gas-phase dissociative electron attachment e⁻ + P(OEt)2 → P(OEt) + OEt⁻
functional: PBE0-D3(BJ)//ωB97X-D3(BJ)
remark: not checked against measurements
thermochemical threshold energy at 0 K: 1.94 eV

In-Ga-Zn oxide (amorphous, 4:2:3 metal atomic ratio), O atom (bonded to 1 In and 2 Ga; 3.75 Å from the defect) at an O vacancy holding one H (charge +1; as H on metal; the missing O was bonded to 3 In; nearest metals In at 2.0 Å, In at 2.2 Å, In at 2.2 Å, Ga at 3.0 Å and Zn at 3.1 Å)
functional: DFT-r2SCAN
remark: such values missed their lab check; a learned potential made the glass
quadrupole coupling C_Q of ¹⁷O: 4.68 MHz
field-gradient asymmetry η: 0.39